Crystal  Space group  Theory  Remark  net magnetization [μB per atom]
HoRu3B2  P6/mmm  DFT (r2SCAN)  4f moments left out  0.00
monoclinic Ga2Se2S  Cc  r2SCAN+rVV10  -  0.00
trigonal Pb2SeCl2  P-3m1  r2SCAN+rVV10  -  0.00
tetragonal KNaRu3As3  P4mm  DFT (PBEsol)  -  0.00
trigonal Ba2Mg4Bi3Sb  P3m1  hybrid DFT (HSE06)  -  0.00
Au3I2Br  Cmme  r2SCAN+rVV10  -  0.00
trigonal Li4CaCdO4  P-3m1  DFT (r2SCAN)  -  0.00
rhombohedral Ba3NiRh  R3m  r2SCAN+rVV10  -  0.19
trigonal ThAlSi2  P-3m1  DFT (r2SCAN)  -  0.00
wurtzite ZnTe  P63mc  HSE06+D3  -  0.00
cubic PtHg4  Im-3m  DFT (PBE)  -  0.00
orthorhombic CsCu2I3  Cmcm  r2SCAN+rVV10  -  0.00
tetragonal LuAcPt  P4/nmm  r2SCAN+rVV10  -  0.00
hexagonal Ba2Bi  P6_3/mmc  DFT (PBE)  -  0.00
rhombohedral MoB2P4  R3m  DFT (r2SCAN)  -  0.00
Ba2N  R-3m  vdW-DF3-opt2  -  0.00
hexagonal ZrBiH  P-6m2  r2SCAN+rVV10  -  0.00
monoclinic Cs3GaF6  C2/m  DFT (r2SCAN)  -  0.00
tetragonal BaAc2ZnO5  I4/mcm  DFT (r2SCAN)  -  0.00
tetragonal LaPtGeSi2  P4/nmm  DFT (r2SCAN)  -  0.00
BaCaSiSeS3  Pnma  DFT (r2SCAN)  -  0.00
monoclinic Tl3SbO3  Pc  r2SCAN+rVV10  -  0.00
hexagonal LaCuGe  P-6m2  DFT (r2SCAN)  -  0.00
tetragonal K2Na4Hg2O5  I4/mmm  DFT (r2SCAN)  -  0.00